DFT results

[derived from a calculation of effective masses (r2SCAN on HSE06+D3's structure, without spin-orbit coupling)] antimony sulfobromide in Pnma: limited density-of-states mass of the electrons in r2SCAN = 1.46 mₑ
[derived from a calculation of effective masses (r2SCAN on HSE06+D3's structure, without spin-orbit coupling)] antimony sulfide iodide in Pnma: limited density-of-states mass of the electrons in r2SCAN = 1.20 mₑ